Calculated properties

We ran DD-RSH-CAM on Ta_i in diamond-cubic germanium and found that its nearest-neighbour distance dNN of Ta (neighbour: Ge), charge +2 is 2.51 Å, its nearest-neighbour distance dNN of Ta (neighbour: Ge), charge +1 is 2.50 Å and its nearest-neighbour distance dNN of Ta (neighbour: Ge), charge 0 is 2.50 Å.